## Mo(110) (clean surface), surface Mo atom (bonded to 10 Mo, and to O and Ti of the adsorbate; 0.1 Å above the adsorbate-free surface's top heavy atom; one of 2 alike) beside intact adsorbed Ti(OMe)4, coverage 0.89 per nm²
RPBE ΔSCF on r2SCAN+rVV10 geometries results
remark: its lab check passed, but had no case like this
binding energy of the Mo 3d5/2 photoemission line (zero at the Fermi level, calibrated using one measured line): 227.79 eV
Mo 3d5/2 CLS relative to the substrate component: -0.11 eV